Simulation summary

Compound; Space group; Method; Bulk modulus [GPa]
CuHgO₂; I4₁/a; r²SCAN; 85
MnAlSi; P4/nmm; r²SCAN; 187